Task: estimate the PBEsol result for monoclinic HSbSr (P2₁/m, #11).
Answer: highest Γ-point phonon frequency of the simulation cell 1569 1/cm

Task: estimate the r2SCAN result for LaInOTe2 (Pca21) (on the lattice of LaGaOTe2).
Answer: highest Γ-point phonon frequency of the simulation cell 453.0 1/cm

Q: What does HSE06 give for Mg3ZnSe3Te (Cm)?
A: The highest Γ-point phonon frequency of the simulation cell is 311.1 1/cm and the Zn₄Se₃Te–Mg₄Se₃Te mixing energy (Cm endmembers as reference) is 7.475 meV per atom.

Q: What does SevenNet-0 (machine-learned potential) give for tetragonal BaCuGe₂Sn (I4mm, #107)?
A: The highest Γ-point phonon frequency of the simulation cell is 154.6 1/cm and the BaCuSn₃–BaCuGe₃ mixing energy (I4mm endmembers as reference) is 32.13 meV per atom.